Relaxed structures from a DFT study of Mg on Si's site at the perfect 60° dislocation in Si (Fd-3m)

They can include metastable forms and reference structures, such as a clean host or a free molecule. Learned potentials proposed many of the starting structures, and made any amorphous part.

The defect in the dipole's cell (MgSi575, charge -1, net moment 1 μB), relaxed in r2SCAN:
576
Lattice="18.2425 -18.9558 -1.0481 21.6862 18.9558 0.6063 0 0 15.3992" pbc="T T T"
Si 23.812 -0.395 -0.193
Si 25.946 0.468 -0.213
Si 17.619 -2.762 -0.065
Si 19.823 -16.204 0.008
Si 22.106 -15.408 0.02
Si 20.048 -6.721 0.048
Si 22.258 -5.923 0.046
Si 15.472 -3.598 0.004
Si 22.086 -3.557 -0.04
Si 24.286 -2.736 -0.035
Si 15.507 -15.412 0.064
Si 15.647 -13.068 0.133
Si 22.267 -13.044 0.069
Si 24.537 -12.286 0.11
Si 17.849 -12.243 0.087
Si 17.892 -9.886 0.105
Si 24.582 -9.899 0.107
Si 20.102 -9.083 0.08
Si 13.498 -6.835 0.143
Si 26.852 -6.694 0.122
Si 15.639 -5.951 0.085
Si 11.299 -3.181 0.14
Mg 29.241 -3.23 0.075
Si 13.538 -9.153 0.173
Si 26.826 -9.101 0.168
Si 29.088 -5.856 0.223
Si 11.339 -9.884 0.34
Si 10.894 -0.932 0.328
Si 31.744 -2.536 0.41
Si 9.128 -6.143 0.48
Si 38.805 -0.424 0.511
Si 32.343 -0.27 0.45
Si 34.575 0.451 0.517
Si 6.913 -6.785 0.602
Si 9.145 -3.858 0.586
Si 34.983 2.767 0.729
Si 4.996 -2.746 0.754
Si 30.791 3.838 0.892
Si 33.023 6.766 0.878
Si 5.439 -0.411 0.967
Si 7.713 0.31 1.036
Si 1.152 0.411 0.972
Si 30.808 6.124 0.999
Si 29.058 0.886 1.139
Si 8.402 2.619 1.132
Si 28.596 9.866 1.139
Si 28.641 3.137 1.33
Si 10.843 3.29 1.34
Si 10.842 5.743 1.296
Si 26.438 6.814 1.333
Si 13.088 9.053 1.317
Si 26.398 9.133 1.306
Si 24.304 13.068 1.348
Si 17.675 5.913 1.432
Si 24.29 5.946 1.393
Si 13.097 6.631 1.359
Si 19.886 6.712 1.43
Si 19.835 9.075 1.401
Si 15.343 9.863 1.376
Si 22.046 9.881 1.376
Si 22.097 12.24 1.395
Si 15.394 12.258 1.376
Si 17.669 13.023 1.415
Si 24.464 15.419 1.417
Si 15.621 2.723 1.494
Si 22.303 2.752 1.538
Si 17.828 3.548 1.512
Si 24.449 3.596 1.47
Si 17.851 15.392 1.465
Si 20.132 16.189 1.475
Si 13.973 -0.458 1.673
Si 20.532 -0.411 1.722
Si 16.112 0.387 1.66
Si 22.707 0.41 1.725
Si 27.153 -0.257 1.752
Si 18.763 -15.399 1.947
Si 18.745 -3.568 1.877
Si 25.479 -3.509 1.944
Si 14.373 -2.808 1.924
Si 20.925 -2.759 1.864
Si 16.53 -16.235 1.97
Si 18.93 -13.038 2.002
Si 21.168 -12.239 1.996
Si 21.217 -9.872 2.005
Si 16.794 -9.098 2.035
Si 23.454 -9.085 2.02
Si 16.736 -6.745 2.01
Si 23.418 -6.703 1.983
Si 18.919 -5.929 1.965
Si 25.653 -5.897 2.01
Si 12.363 -3.91 2.044
Si 14.576 -12.261 2.067
Si 14.611 -9.925 2.094
Si 27.977 -9.928 2.11
Si 30.238 -6.678 2.131
Si 12.434 -6.192 2.121
Si 27.627 -2.551 2.098
Si 32.522 -5.877 2.245
Si 31.196 0.71 2.25
Si 10.235 -9.165 2.304
Si 32.743 -3.485 2.299
Si 10.229 -6.865 2.365
Si 35.053 -2.767 2.381
Si 35.528 -0.425 2.441
Si 8.126 -2.952 2.545
Si 37.789 0.382 2.461
Si 5.866 -5.964 2.551
Si 5.941 -3.637 2.647
Si 33.959 3.617 2.67
Si 10.847 -0.899 2.773
Si 31.752 2.936 2.759
Si 34.056 5.945 2.774
Si 2.197 -0.397 2.898
Si 4.483 0.405 2.936
Si 8.569 -0.67 2.957
Si 4.955 2.741 2.994
Si 29.715 6.826 2.974
Si 29.697 9.129 3.035
Si 7.301 3.463 3.06
Si 7.42 5.852 3.093
Si 27.551 6.041 3.238
Si 9.709 6.595 3.199
Si 11.98 9.869 3.246
Si 25.309 9.935 3.225
Si 12.149 2.624 3.321
Si 14.286 5.873 3.307
Si 16.519 6.693 3.345
Si 23.186 6.734 3.318
Si 16.481 9.073 3.31
Si 23.134 9.087 3.294
Si 18.72 9.862 3.327
Si 18.776 12.23 3.337
Si 25.346 12.261 3.258
Si 21.016 13.032 3.331
Si 25.542 2.82 3.418
Si 14.396 3.492 3.382
Si 21.17 3.561 3.444
Si 27.645 3.714 3.36
Si 21.004 5.92 3.362
Si 21.202 15.392 3.391
Si 23.443 16.22 3.372
Si 12.688 0.305 3.5
Si 18.988 2.75 3.459
Si 17.218 -0.424 3.628
Si 19.38 0.403 3.619
Si 23.916 -0.388 3.672
Si 26.071 0.517 3.683
Si 15.483 -3.602 3.85
Si 22.076 -3.556 3.819
Si 17.628 -2.767 3.793
Si 24.281 -2.743 3.84
Si 19.829 -16.195 3.861
Si 15.468 -15.431 3.901
Si 22.109 -15.394 3.871
Si 22.274 -13.028 3.919
Si 17.84 -12.252 3.935
Si 20.098 -9.087 3.928
Si 20.046 -6.722 3.895
Si 15.638 -5.957 3.94
Si 22.257 -5.924 3.894
Si 29.086 -3.323 3.948
Si 11.22 -3 3.852
Si 15.63 -13.077 3.972
Si 24.546 -12.266 3.958
Si 17.887 -9.892 3.954
Si 24.593 -9.873 3.954
Si 26.85 -9.077 4.013
Si 13.511 -6.874 4.048
Si 26.838 -6.65 3.963
Si 29.096 -5.778 4.012
Si 13.542 -9.184 4.053
Si 11.336 -9.905 4.196
Si 31.533 -2.643 4.169
Si 32.072 -0.303 4.198
Si 9.137 -6.098 4.317
Si 34.415 0.411 4.323
Si 6.923 -6.758 4.444
Si 9.137 -3.8 4.409
Si 38.823 -0.427 4.372
Si 5.021 -2.748 4.621
Si 34.926 2.736 4.561
Si 33.014 6.743 4.736
Si 1.147 0.42 4.821
Si 30.803 3.785 4.767
Si 5.541 -0.423 4.858
Si 30.8 6.082 4.861
Si 7.884 0.288 4.975
Si 8.435 2.624 4.993
Si 28.6 9.89 4.983
Si 26.426 6.855 5.127
Si 26.395 9.166 5.125
Si 10.857 3.296 5.2
Si 10.848 5.744 5.152
Si 24.291 5.954 5.24
Si 13.104 6.62 5.222
Si 13.098 9.035 5.18
Si 15.347 9.859 5.231
Si 22.046 9.884 5.226
Si 22.099 12.243 5.248
Si 15.394 12.255 5.223
Si 24.311 13.064 5.21
Si 15.609 2.724 5.341
Si 28.717 2.982 5.317
Si 24.439 3.602 5.331
Si 17.671 5.91 5.284
Si 19.883 6.709 5.283
Si 19.835 9.075 5.253
Si 17.673 13.016 5.269
Si 17.884 15.381 5.336
Si 24.48 15.418 5.282
Si 20.152 16.186 5.338
Si 22.296 2.756 5.381
Si 17.822 3.543 5.363
Si 13.84 -0.503 5.495
Si 16.005 0.377 5.494
Si 22.708 0.412 5.542
Si 20.544 -0.412 5.553
Si 18.746 -3.573 5.734
Si 20.924 -2.76 5.722
Si 27.245 -0.315 5.662
Si 16.508 -16.232 5.811
Si 18.752 -15.402 5.794
Si 21.166 -12.24 5.847
Si 23.415 -6.703 5.833
Si 18.926 -5.931 5.816
Si 12.288 -3.741 5.806
Si 25.534 -3.508 5.779
Si 14.371 -2.812 5.76
Si 27.786 -2.638 5.834
Si 18.925 -13.041 5.851
Si 14.592 -12.277 5.922
Si 21.217 -9.872 5.855
Si 16.798 -9.097 5.886
Si 23.455 -9.084 5.871
Si 16.743 -6.743 5.861
Si 12.385 -6.065 5.937
Si 25.652 -5.891 5.87
Si 14.627 -9.952 5.954
Si 27.976 -9.913 5.96
Si 30.227 -6.608 5.983
Si 10.238 -9.146 6.144
Si 32.519 -5.868 6.09
Si 32.641 -3.475 6.123
Si 10.22 -6.844 6.204
Si 34.996 -2.755 6.19
Si 35.468 -0.417 6.248
Si 31.374 0.651 6.216
Si 37.757 0.386 6.287
Si 5.884 -5.959 6.406
Si 8.191 -2.951 6.418
Si 29.094 0.881 6.399
Si 5.989 -3.629 6.51
Si 33.998 3.621 6.534
Si 31.811 2.934 6.632
Si 34.071 5.947 6.629
Si 2.18 -0.393 6.731
Si 4.447 0.418 6.748
Si 4.957 2.75 6.836
Si 29.706 6.848 6.814
Si 8.773 -0.727 6.914
Si 7.303 3.482 6.9
Si 7.421 5.868 6.938
Si 29.7 9.147 6.875
Si 9.71 6.608 7.046
Si 27.574 3.89 7.128
Si 27.501 6.172 7.055
Si 23.139 9.094 7.143
Si 11.966 9.908 7.071
Si 25.327 9.91 7.084
Si 25.365 12.247 7.114
Si 12.152 2.592 7.181
Si 25.558 2.798 7.247
Si 14.394 3.478 7.241
Si 14.286 5.86 7.166
Si 21.011 5.918 7.211
Si 16.516 6.688 7.198
Si 23.192 6.744 7.165
Si 16.48 9.069 7.163
Si 18.719 9.857 7.179
Si 18.773 12.225 7.191
Si 21.013 13.027 7.184
Si 21.204 15.386 7.249
Si 23.436 16.225 7.22
Si 18.989 2.75 7.308
Si 21.173 3.557 7.295
Si 17.214 -0.42 7.44
Si 12.752 0.278 7.425
Si 19.387 0.403 7.447
Si 23.819 -0.4 7.508
Si 25.96 0.444 7.495
Si 17.609 -2.763 7.633
Si 19.825 -16.199 7.708
Si 22.111 -15.4 7.721
Si 20.047 -6.722 7.748
Si 22.258 -5.925 7.746
Si 15.464 -3.599 7.703
Si 22.101 -3.558 7.659
Si 24.312 -2.738 7.675
Si 15.481 -15.433 7.764
Si 15.635 -13.082 7.833
Si 22.275 -13.032 7.77
Si 17.841 -12.25 7.787
Si 24.549 -12.267 7.811
Si 17.889 -9.891 7.804
Si 24.595 -9.872 7.807
Si 20.1 -9.086 7.78
Si 13.497 -6.835 7.842
Si 26.842 -6.642 7.822
Si 15.637 -5.952 7.784
Si 29.095 -3.299 7.833
Si 11.298 -3.181 7.84
Si 13.537 -9.153 7.872
Si 26.852 -9.07 7.867
Si 29.098 -5.754 7.89
Si 11.338 -9.883 8.04
Si 10.894 -0.933 8.029
Si 31.543 -2.635 8.056
Si 32.229 -0.323 8.144
Si 9.128 -6.143 8.18
Si 38.801 -0.423 8.211
Si 34.506 0.396 8.216
Si 6.914 -6.784 8.302
Si 9.145 -3.858 8.285
Si 34.948 2.732 8.427
Si 5.004 -2.746 8.454
Si 30.793 3.84 8.593
Si 33.023 6.768 8.577
Si 5.444 -0.41 8.667
Si 7.717 0.311 8.736
Si 1.152 0.413 8.672
Si 30.808 6.125 8.698
Si 29.044 0.913 8.846
Si 8.405 2.621 8.832
Si 28.596 9.866 8.838
Si 28.637 3.162 9.034
Si 10.844 3.292 9.041
Si 10.842 5.746 8.996
Si 26.437 6.817 9.034
Si 13.085 9.067 9.019
Si 26.398 9.135 9.006
Si 24.307 13.066 9.048
Si 17.675 5.913 9.133
Si 24.289 5.95 9.085
Si 13.095 6.637 9.061
Si 19.887 6.71 9.13
Si 19.838 9.073 9.101
Si 15.343 9.867 9.077
Si 22.048 9.881 9.076
Si 22.099 12.238 9.096
Si 15.386 12.263 9.078
Si 17.664 13.023 9.115
Si 24.476 15.417 9.118
Si 15.623 2.718 9.194
Si 22.303 2.751 9.233
Si 17.827 3.548 9.213
Si 24.447 3.603 9.155
Si 17.833 15.393 9.167
Si 20.124 16.19 9.177
Si 13.973 -0.459 9.372
Si 20.528 -0.41 9.416
Si 27.175 -0.286 9.45
Si 16.113 0.384 9.36
Si 22.704 0.408 9.421
Si 18.759 -15.398 9.644
Si 18.738 -3.57 9.568
Si 25.536 -3.493 9.639
Si 14.37 -2.809 9.624
Si 20.916 -2.76 9.551
Si 16.522 -16.237 9.668
Si 18.93 -13.038 9.7
Si 21.168 -12.237 9.695
Si 21.22 -9.869 9.704
Si 16.792 -9.099 9.734
Si 23.458 -9.078 9.722
Si 16.735 -6.746 9.709
Si 23.42 -6.697 9.684
Si 18.918 -5.93 9.664
Si 25.655 -5.879 9.725
Si 12.361 -3.91 9.745
Si 27.783 -2.603 9.698
Si 14.574 -12.264 9.766
Si 14.609 -9.927 9.793
Si 27.975 -9.916 9.814
Si 12.434 -6.192 9.82
Si 30.221 -6.606 9.856
Si 10.235 -9.164 10.004
Si 32.516 -5.875 9.955
Si 32.631 -3.487 10.005
Si 31.169 0.708 9.969
Si 10.229 -6.864 10.065
Si 34.99 -2.761 10.055
Si 35.504 -0.429 10.139
Si 8.13 -2.952 10.246
Si 37.775 0.382 10.154
Si 5.867 -5.964 10.251
Si 5.945 -3.638 10.348
Si 33.954 3.612 10.37
Si 10.848 -0.9 10.474
Si 31.749 2.935 10.46
Si 34.054 5.942 10.473
Si 2.201 -0.397 10.594
Si 4.487 0.407 10.634
Si 8.572 -0.67 10.657
Si 4.958 2.744 10.692
Si 29.715 6.828 10.673
Si 29.696 9.13 10.734
Si 7.303 3.467 10.758
Si 7.422 5.859 10.792
Si 27.55 6.045 10.94
Si 9.71 6.602 10.898
Si 11.963 9.909 10.928
Si 25.31 9.934 10.926
Si 12.15 2.624 11.02
Si 14.289 5.87 11.002
Si 16.52 6.694 11.045
Si 23.188 6.732 11.015
Si 16.481 9.076 11.012
Si 23.136 9.085 10.994
Si 18.721 9.861 11.025
Si 18.774 12.229 11.036
Si 25.347 12.26 10.959
Si 21.016 13.031 11.03
Si 25.538 2.83 11.093
Si 14.398 3.489 11.08
Si 21.172 3.56 11.141
Si 27.644 3.72 11.069
Si 21.005 5.918 11.06
Si 21.208 15.39 11.082
Si 23.449 16.22 11.066
Si 12.69 0.305 11.2
Si 18.989 2.749 11.157
Si 17.219 -0.426 11.326
Si 19.38 0.402 11.316
Si 23.909 -0.383 11.366
Si 26.058 0.539 11.35
Si 15.483 -3.603 11.548
Si 22.071 -3.554 11.491
Si 17.628 -2.769 11.489
Si 24.27 -2.74 11.51
Si 19.828 -16.195 11.556
Si 15.466 -15.432 11.6
Si 22.109 -15.393 11.568
Si 22.274 -13.028 11.618
Si 17.839 -12.252 11.634
Si 20.098 -9.086 11.627
Si 20.048 -6.721 11.594
Si 15.638 -5.958 11.639
Si 22.258 -5.921 11.595
Si 11.221 -3.001 11.555
Si 15.629 -13.078 11.671
Si 24.546 -12.264 11.658
Si 17.887 -9.892 11.652
Si 24.594 -9.872 11.657
Si 26.849 -9.072 11.72
Si 13.511 -6.874 11.747
Si 26.837 -6.645 11.677
Si 29.043 -3.294 11.715
Si 13.542 -9.184 11.752
Si 29.085 -5.754 11.766
Si 11.336 -9.907 11.895
Si 31.505 -2.64 11.928
Si 32.064 -0.305 11.915
Si 9.137 -6.098 12.018
Si 34.41 0.409 12.03
Si 6.924 -6.758 12.144
Si 9.138 -3.8 12.111
Si 38.822 -0.428 12.06
Si 5.021 -2.748 12.319
Si 34.924 2.735 12.261
Si 33.012 6.741 12.435
Si 1.146 0.42 12.512
Si 30.799 3.783 12.469
Si 5.541 -0.423 12.556
Si 30.798 6.081 12.56
Si 7.884 0.289 12.673
Si 8.436 2.625 12.692
Si 28.6 9.89 12.683
Si 10.848 5.746 12.849
Si 26.426 6.854 12.83
Si 26.395 9.165 12.827
Si 10.858 3.297 12.898
Si 24.292 5.951 12.937
Si 13.103 6.625 12.904
Si 13.094 9.044 12.861
Si 15.343 9.865 12.928
Si 22.048 9.881 12.926
Si 22.099 12.241 12.946
Si 15.386 12.263 12.94
Si 24.311 13.063 12.909
Si 15.611 2.723 13.04
Si 28.718 2.965 13.02
Si 24.44 3.6 13.021
Si 17.672 5.909 12.983
Si 19.885 6.708 12.982
Si 19.835 9.074 12.952
Si 17.668 13.018 12.964
Si 17.871 15.383 13.002
Si 24.48 15.418 12.979
Si 20.144 16.186 13.014
Si 22.295 2.758 13.079
Si 17.825 3.542 13.062
Si 13.842 -0.503 13.195
Si 16.008 0.375 13.194
Si 22.704 0.415 13.24
Si 20.543 -0.412 13.251
Si 27.193 -0.268 13.316
Si 18.751 -3.572 13.428
Si 25.472 -3.502 13.447
Si 20.929 -2.76 13.409
Si 16.515 -16.231 13.508
Si 18.755 -15.402 13.491
Si 18.926 -13.041 13.549
Si 21.165 -12.242 13.546
Si 23.419 -6.703 13.535
Si 18.927 -5.93 13.515
Si 12.291 -3.741 13.507
Si 14.376 -2.812 13.461
Si 27.62 -2.547 13.495
Si 14.593 -12.276 13.621
Si 21.215 -9.873 13.554
Si 16.799 -9.096 13.585
Si 23.452 -9.086 13.573
Si 16.745 -6.742 13.56
Si 12.386 -6.066 13.637
Si 25.652 -5.889 13.584
Si 14.628 -9.951 13.653
Si 27.977 -9.919 13.663
Si 30.223 -6.645 13.715
Si 10.239 -9.147 13.844
Si 32.511 -5.855 13.807
Si 10.221 -6.845 13.904
Si 32.701 -3.455 13.853
Si 35.032 -2.76 13.871
Si 35.489 -0.416 13.945
Si 31.381 0.647 13.936
Si 37.769 0.386 13.979
Si 5.883 -5.959 14.106
Si 8.188 -2.951 14.119
Si 29.089 0.85 14.092
Si 5.986 -3.629 14.211
Si 33.999 3.623 14.235
Si 31.811 2.934 14.331
Si 34.072 5.949 14.328
Si 2.176 -0.393 14.426
Si 4.444 0.417 14.444
Si 4.954 2.747 14.534
Si 29.707 6.847 14.513
Si 8.771 -0.727 14.614
Si 7.301 3.479 14.598
Si 7.419 5.864 14.637
Si 29.7 9.146 14.575
Si 9.709 6.605 14.744
Si 27.576 3.881 14.829
Si 27.504 6.165 14.756
Si 23.14 9.089 14.844
Si 11.976 9.891 14.758
Si 25.327 9.91 14.785
Si 25.364 12.247 14.814
Si 12.152 2.592 14.879
Si 25.548 2.809 14.949
Si 14.394 3.481 14.935
Si 14.283 5.865 14.857
Si 21.012 5.918 14.912
Si 16.516 6.688 14.894
Si 23.195 6.738 14.867
Si 16.479 9.069 14.86
Si 18.717 9.859 14.875
Si 18.772 12.227 14.887
Si 21.012 13.028 14.88
Si 21.194 15.388 14.936
Si 23.428 16.225 14.912
Si 18.992 2.749 15.008
Si 21.175 3.558 14.995
Si 17.217 -0.419 15.142
Si 12.752 0.279 15.123
Si 19.391 0.401 15.148
